{"formula": "AlAsSiSe", "sg": "No. 156", "xc": "LDA", "reciprocal of the direction-averaged inverse hole effective mass [m_0]": 0.284, "isotropic shear modulus μ (Hill approximation) [GPa]": 19.54, "Hill Young's modulus E_H [GPa]": 48.97, "elastic tensor component C11 [GPa]": 119.4, "elastic tensor component C12 [GPa]": 28.93}